Formula & Symmetry & System & Functional & Remark & Result \\
\hline
the gas-phase reaction Al(CH3)Br2 → Al(CH3)Br + Br & - & - & optB88-vdW//PBE0-D3(BJ) & not checked against measurements & reaction enthalpy ΔrH at T = 298 K 403.1 kJ/mol \\
gaseous BMe2(OH2) & - & name: aquadimethylboron & binary-encounter-Bethe (BEB) theory on Hartree-Fock orbitals with an ωB97M-V threshold & not checked against measurements & maximum total electron-impact ionization cross section 11.1 Å²; position of the maximum in the electron ionisation cross-section 71 eV \\
ZrSi2 & Cmcm & Zr on Si's site, site of multiplicity 4 and symmetry m2m, lowest such form found & RPBE + dilute-defect thermodynamics with r2SCAN vibrations & not checked against measurements & log₁₀ of the thermal-equilibrium defect concentration per lattice site at 400 °C at exact stoichiometry -25.8; base-10 logarithm of the equilibrium number of defects per lattice site at 400 °C in off-stoichiometric material with 0.2 at.% excess silicon -33.4; base-10 logarithm of the equilibrium number of defects per lattice site at 400 °C in off-stoichiometric material with 0.2 at.% excess zirconium -10.4 \\
P21/c monoclinic phase of Hf0.5Zr0.5O2 with Ga dopants at 6.25% of cation sites and charge-neutralizing O vacancies at 1.56% of sites & - & epitaxially strained to the (111) plane of the polar phase at +2% biaxial strain, in its own lowest-energy orientation, single Hf15Zr15Ga2O63 SQS & DFT (r2SCAN) & not checked against measurements & ⟨ε^S⟩, static relative permittivity 21.7; strain-clamped static relative permittivity normal to the film, long axis at about 55° and twofold axis at about 55° to the normal, which lies in the obtuse angle 22.0; mean optical dielectric constant 4.79; lowest principal clamped static permittivity ε^S 19.0; middle principal static relative permittivity at fixed strain 20.9; maximum principal static dielectric constant, strain-clamped 25.3 \\
SiH3-covered Si-terminated (10-11) surface of hexagonal MoSi2 & - & surface cell area 1.07 nm² & RPBE//rev-vdW-DF2 & not checked against measurements & mean reaction energy per adsorbate for forming the adlayer from SiH4(g) and H2(g), at 0.9 nm⁻² -0.27 eV; mean reaction energy per adsorbate for forming the adlayer from SiH4(g) and H2(g), at 2.8 nm⁻² -0.13 eV; mean reaction energy per adsorbate for forming the adlayer from SiH4(g) and H2(g), at 3.7 nm⁻² -0.08 eV \\
elementary step CH3NCH* + * → CH3NC* + H* on Mo(111) & - & - & harmonic transition-state theory on RPBE//rev-vdW-DF2 & - & log₁₀ of the forward rate constant kf (s⁻¹) at 200 °C 10.2; log₁₀ of the forward rate constant kf (s⁻¹) at 300 °C 10.7; log₁₀ of the forward rate constant kf (s⁻¹) at 400 °C 11.0; base-10 logarithm of the per-site reverse rate constant in s⁻¹ at 300 °C and unit coverages 6.2 \\
(100) HfF4 with one additional HfF4 unit & - & reaction Hf* + 4 F* + Hhfac(g) → HfF3(hfac)(g) + HF(g) at the added Hf atom (originally bonded to 6 F), 1.52 nm² surface cell & r2SCAN+rVV10 & this method missed its lab check on which materials etch & energy change of the overall reaction per etched atom 1.98 eV \\
Cl atom transfer from adsorbed SiH2Cl to the Si-terminated NbSi2(10-12) surface, leaving SiH2* & - & - & harmonic transition-state theory on RPBE//rev-vdW-DF2 & - & log₁₀ of the forward rate constant kf (s⁻¹) at 200 °C 9.4; log₁₀ of the forward rate constant kf (s⁻¹) at 300 °C 10.0; log₁₀ of the forward rate constant kf (s⁻¹) at 400 °C 10.4; base-10 logarithm of the per-site reverse rate constant in s⁻¹ at 300 °C and unit coverages 5.9 \\